Computed values

potassium sodium hydride K3NaH4 (space group Pm-3m, #221) | HSE06 | calculated least direct gap 3.25 eV
titanium oxide Ti8O11 (space group P1, #1) | r²SCAN+U | calculated least direct gap 1.01 eV